## AgZn3 in I4/mmm, No. 139, on the lattice of PdZn3
r2SCAN+SOC results
calculated Eg: 0.00 eV
measured: unstrained Ag0.25Zn0.75 (alloy, P63/mmc): band gap 0 eV (a metal, no gap)

## RbAsCl3F in P1
WC results
remark: doubtful
me*: 2.91 m₀

## Ru3Al in Fm-3m, No. 225, on the lattice of Fe3Al
PBEsol results
calculated Eg: 0.00 eV

## TiNbGe in Pmm2, No. 25
r2SCAN results
ρ(300 K): 30.5 micro-ohm cm